Simulation summary

Crystal	Case	Theory	Remark	Energy change from the bare film (per pair of charges put on the faces, taking up HF and giving off H2O, negative if favorable) [eV]
a free-standing (011) film of 8 cation layers cut from polar orthorhombic (Pca21) ZrO2	polar axis c, 1×2 cell, with 3 × (F⁻ added on the positive face and O replaced by F on the negative face) per 76 Å² cell	LDA on r2SCAN+rVV10 geometries	not checked against measurements; includes the effect of the field from its faces' net charge; the bare film is only metastable; it may have no barrier to the lower form; only metastable	-3.270